We ran DFT (PBE) on Cs2TlGaI3F3 [R3m] and found that its enthalpy of formation is -1.50 eV/atom.
We ran DFT (LDA) on SrAu2S4 [I4_1/a] and found that its enthalpy of formation is -0.79 eV/atom.
When NiCu3 [Pmm2] is calculated with DFT (PBEsol), the enthalpy of formation is 0.02 eV/atom.
When HfSi3C4 [P3m1] is calculated with DFT (r2SCAN), the enthalpy of formation is -0.25 eV/atom.
We ran DFT (r2SCAN) on TaVSi2 [R-3m] and found that its enthalpy of formation is -0.01 eV/atom.
When Cd7S3Se2Te2 [Imm2] is calculated with DFT (PBE), the enthalpy of formation is -0.56 eV/atom.
We ran SCAN on cubic perovskite CsPbCl3 and found that its enthalpy of formation is -1.74 eV/atom.
We ran PBE+D3(BJ) on Rb6AuCuO2 [P-6m2] (remark: doubtful: it includes the strain energy of another functional's geometry) and found that its enthalpy of formation is -0.51 eV/atom.
We ran rev-vdW-DF2 on SnSiTe [P4/nmm] and found that its enthalpy of formation is 0.21 eV/atom.
When CoPdTe4 [P2/m] is calculated with DFT (r2SCAN) (remark: doubtful: it includes the strain energy of another functional's geometry), the enthalpy of formation is -0.23 eV/atom.
When SnSi3Ge4 [Cm] (Cm order with 46% unlike pairs) is calculated with DFT (PBE), the enthalpy of formation is 0.08 eV/atom.
We ran DFT (LDA) on ZrSiC2 [R3m] and found that its enthalpy of formation is 0.04 eV/atom.
We ran PET-OMat-S (machine-learned potential) on Pb2CaI6 [P3m1] (remark: doubtful: it includes the strain energy of another functional's geometry) and found that its enthalpy of formation is -1.12 eV/atom.
We ran MACE-MPA-0 (machine-learned potential) on MnWPAs [P3m1] (remark: not the ground state) and found that its enthalpy of formation is -0.26 eV/atom.
When BaInAs [P3m1] is calculated with DFT (PBE), the enthalpy of formation is -0.80 eV/atom.
We ran optB88-vdW on Ni3Pd3Sn2 [Pmm2] and found that its enthalpy of formation is -0.19 eV/atom.
We ran DFT (PBEsol) on Ga2InAsSb2 [P3m1] and found that its enthalpy of formation is -0.11 eV/atom.
When AlTaO4 [P-4m2] is calculated with DFT (PBEsol) (remark: doubtful: it includes the strain energy of another functional's geometry), the enthalpy of formation is -2.83 eV/atom.
We ran DFT (PBE) on WTeSO9 [P3m1] and found that its enthalpy of formation is -0.93 eV/atom.
When Ti2WCoSi4 [Pm] is calculated with MACE-MPA-0 (machine-learned potential), the enthalpy of formation is -0.44 eV/atom.
When Co2Ni2Cu [R-3m] is calculated with DFT (r2SCAN) (remark: doubtful: it includes the strain energy of another functional's geometry), the enthalpy of formation is 0.05 eV/atom.
We ran DFT (PBE) on Sr4Pb3 [I-43d] and found that its enthalpy of formation is -0.42 eV/atom.
When YScAl4N6 [Cm] is calculated with PET-OMAD-S (machine-learned potential), the enthalpy of formation is -1.54 eV/atom.
We ran MS2 on TiSn2SSe5 [P3m1] (remark: doubtful: it includes the strain energy of another functional's geometry) and found that its enthalpy of formation is -0.66 eV/atom.
We ran rSCAN on YC6 [Pm-3m] and found that its enthalpy of formation is 2.09 eV/atom.
When IrNiCu4Ga4 [P4mm] is calculated with SevenNet-0 (machine-learned potential) (remark: doubtful: it relaxed to a cell whose proportions differ from the given one's by over 8%), the enthalpy of formation is -0.14 eV/atom.
When PtCo2Si6 [Immm] is calculated with RPBE (remark: doubtful: it includes the strain energy of another functional's geometry), the enthalpy of formation is -0.39 eV/atom.
We ran DFT (PBEsol) on Li2NbBiO6 [R3] and found that its enthalpy of formation is -1.88 eV/atom.
When Ti4MoCN4 [R3m] is calculated with PW91, the enthalpy of formation is -1.60 eV/atom.
We ran PET-OMat-S (machine-learned potential) on YScGaN3 [P3m1] and found that its enthalpy of formation is -1.19 eV/atom.
We ran DFT (PBEsol) on HfTaTi2Si4 [Pmmm] and found that its enthalpy of formation is -0.50 eV/atom.
We ran PBE+D3(BJ) on NbW2TiSe8 [P3m1] and found that its enthalpy of formation is -0.72 eV/atom.